DFT results

- cubic strontium chloride: rev-vdW-DF2 (remark: without LO-TO splitting) ω_max(Γ) 184 cm⁻¹